RPBE run on a Si dangling bond (backed by three O) near the interface of SiO2 on Si(001) (model 3), 3.6 Å into the amorphous SiO2 from interface 2, total charge 0, reaction: Si-H + H2O → Si-OH + H2 (remark: one path at one site in one model; not checked against measurements) finished: energy of the initial state relative to the neutral passivated site alone and H2O in the gas = 0.26 eV, energy of the transition state relative to the neutral passivated site alone and H2O in the gas = 1.68 eV, energy of the final state relative to the neutral passivated site alone and H2O in the gas = -0.40 eV